First-principles data

Q: What does HSE give for TaMn4Au in F-43m (remark: doubtful)?
A: The volume is 16.5 Å³/atom.

Q: What does r²SCAN give for Ta5WFe4 in P4/mmm (at 3 GPa)?
A: The volume is 14.7 Å³/atom.

Task: estimate the HSE result for AlCuBe2Te4 in #121.
Answer: formation energy -0.48 eV/atom

Q: What does PET-OMat-S (machine-learned potential) give for InPt3 in #139?
A: The shear modulus (Hill average) is 45.05 GPa, the Young's modulus (Hill average) is 125.0 GPa, the elastic constant C11 is 236.5 GPa, the elastic constant C12 is 150.7 GPa, the elastic constant C13 is 167.1 GPa and the elastic constant C33 is 230.6 GPa.